DFT results

Within PET-OMat-S (machine-learned potential), the neutral Zr vacancy (next to 3 C) in triclinic ordered Hf<sub>1.5</sub>Zr<sub>1.5</sub>CN (space group P1) (30-atom cell, from the pure elements) is found to have a formation energy of 4.50 eV.
Within r2SCAN meta-GGA, a neutral N self-interstitial in trigonal Mo<sub>3</sub>CrN<sub>4</sub> (space group P-3m1) (32-atom cell, from the pure elements) (remark: doubtful: it includes the strain energy of another functional's geometry) is found to have a formation energy of 1.75 eV.
Neutral antisite Al on the Sc sublattice (site 2 of 3) in monoclinic Sc<sub>2</sub>AlN<sub>3</sub> (space group P2/m) (24-atom cell, from the pure elements) was studied in DFT (PBEsol) (remark: doubtful: it includes the strain energy of another functional's geometry), where its formation energy equals 1.69 eV.
Within r2SCAN meta-GGA, neutral antisite As on the Sb sublattice in tetragonal ordered AlP<sub>0.25</sub>As<sub>0.5</sub>Sb<sub>0.25</sub> (space group P-42m) (64-atom cell, from the pure elements) is found to have a formation energy of -1.02 eV.